DFT results

[r2SCAN] GaSi3C3N [Pm], at 300 K: median mean free path of heat carriers = 840 nm, median vg (heat carriers) = 5.9 km/s, κ-weighted median phonon relaxation time = 120 ps
[r2SCAN] MgSn(PO4)2 [C2/m], at 600 K: median mean free path of heat carriers = 11 nm, median vg (heat carriers) = 3.5 km/s, κ-weighted median phonon relaxation time = 3.5 ps
[r2SCAN] CaScGaS4 [Imma], 300 K: median mean free path of heat carriers = 69 nm, median vg (heat carriers) = 3.2 km/s, κ-weighted median phonon relaxation time = 22 ps
[r²SCAN+rVV10] AgCuZnGeTe4 [I-4], 300 K: median mean free path of heat carriers = 81 nm, median vg (heat carriers) = 1.8 km/s, κ-weighted median phonon relaxation time = 44 ps
[r2SCAN] Y2Te4O11 [C2/c], 300 K: median mean free path of heat carriers = 28 nm, median vg (heat carriers) = 2.5 km/s, κ-weighted median phonon relaxation time = 11 ps
[r2SCAN] AuO [C2/c], 300 K: median mean free path of heat carriers = 45 nm, median vg (heat carriers) = 1.8 km/s, κ-weighted median phonon relaxation time = 26 ps
[r2SCAN] γ-Si3N4, 600 K: median mean free path of heat carriers = 60 nm, median vg (heat carriers) = 8.1 km/s, κ-weighted median phonon relaxation time = 5.8 ps
[r²SCAN+U] Mg2NiO3 [P-3m1], at 600 K: median mean free path of heat carriers = 11 nm, median vg (heat carriers) = 4.6 km/s, κ-weighted median phonon relaxation time = 2.5 ps
[r²SCAN+rVV10] NaPrTe2 [Fd-3m], 300 K: median mean free path of heat carriers = 31 nm, median vg (heat carriers) = 1.6 km/s, κ-weighted median phonon relaxation time = 18 ps
[r²SCAN+rVV10] Mn2CrSe6 [C2/m], at 300 K: median mean free path of heat carriers = 56 nm, median vg (heat carriers) = 2.2 km/s, κ-weighted median phonon relaxation time = 21 ps
[r2SCAN] Ca2Si9B36C [Cm], 300 K: median mean free path of heat carriers = 280 nm, median vg (heat carriers) = 6.3 km/s, κ-weighted median phonon relaxation time = 39 ps
[r²SCAN+U] Al4Cr2O9 [P-3c1], at 300 K: median mean free path of heat carriers = 84 nm, median vg (heat carriers) = 5.6 km/s, κ-weighted median phonon relaxation time = 14 ps
[r2SCAN] Sr3GeO5 [P4/ncc], 300 K: median mean free path of heat carriers = 9.5 nm, median vg (heat carriers) = 2.2 km/s, κ-weighted median phonon relaxation time = 4.4 ps
[r²SCAN+U] Zn2MnO4 [P4322], at 300 K: median mean free path of heat carriers = 170 nm, median vg (heat carriers) = 3.6 km/s, κ-weighted median phonon relaxation time = 41 ps
[r²SCAN+U] CoFeCrO4 [Imma], 600 K: median mean free path of heat carriers = 59 nm, median vg (heat carriers) = 3.8 km/s, κ-weighted median phonon relaxation time = 13 ps
[r2SCAN] Mn3CrS6 [R-3], 600 K: median mean free path of heat carriers = 7.2 nm, median vg (heat carriers) = 2.8 km/s, κ-weighted median phonon relaxation time = 2.4 ps
[r²SCAN+rVV10] MnIn2Se3S [P1], 300 K: median mean free path of heat carriers = 75 nm, median vg (heat carriers) = 1.8 km/s, κ-weighted median phonon relaxation time = 36 ps
[r2SCAN] hexagonal SmPO4, 300 K: median mean free path of heat carriers = 29 nm, median vg (heat carriers) = 3.0 km/s, κ-weighted median phonon relaxation time = 7.7 ps
[r²SCAN+rVV10] LaYTe3 [Cmcm], at 600 K: median mean free path of heat carriers = 2.8 nm, median vg (heat carriers) = 1.6 km/s, κ-weighted median phonon relaxation time = 2.1 ps
[r²SCAN+rVV10] CuAuIn2Te4 [I-4], 300 K: median mean free path of heat carriers = 23 nm, median vg (heat carriers) = 1.4 km/s, κ-weighted median phonon relaxation time = 19 ps
[r2SCAN] Sn2GeSi [I-42d], 600 K: median mean free path of heat carriers = 870 nm, median vg (heat carriers) = 2.5 km/s, κ-weighted median phonon relaxation time = 310 ps
[r2SCAN] Ti3Al [P6_3/mmc], 600 K: median mean free path of heat carriers = 13 nm, median vg (heat carriers) = 3.5 km/s, κ-weighted median phonon relaxation time = 4.4 ps
[r2SCAN] BaCdP2O7 [P-1], at 300 K: median mean free path of heat carriers = 7.5 nm, median vg (heat carriers) = 2.1 km/s, κ-weighted median phonon relaxation time = 3.4 ps
[r²SCAN+rVV10] RbSnSe2S [P-1], 300 K: median mean free path of heat carriers = 10 nm, median vg (heat carriers) = 1.5 km/s, κ-weighted median phonon relaxation time = 5.8 ps